Calculations on NbCu (P4/mmm) with BEEF-vdW yield a C13 of 122.4 GPa, a C33 of 214.4 GPa, a C44 of 98.53 GPa, a Poisson's ratio from the Hill-averaged bulk and shear moduli of 0.353, a vL (polycrystal) of 5.110 km s⁻¹ and an aggregate shear-wave velocity VS of 2.432 km s⁻¹.